When B substituting for Ga next to Mg substituting for Ga in GaN (charge 0, spin 1/2, about C1 symmetry, nucleus: Ga with 4 N at 1.92 to 1.94 Å, 1.94 Å from the atom with the most spin) is calculated with HSE06 hybrid DFT, the ⁶⁹Ga quadrupole coupling constant is 12.6 MHz, the asymmetry of the EFG tensor is 0.19, the N↑ − N↓ in the atom's Voronoi cell is -0.003 electrons, the integrated s spin density inside the atomic PAW sphere is -0.005 electrons, the p-orbital spin population in the atom's PAW sphere is -0.010 electrons and the integrated d spin density inside the atomic PAW sphere is 0.010 electrons.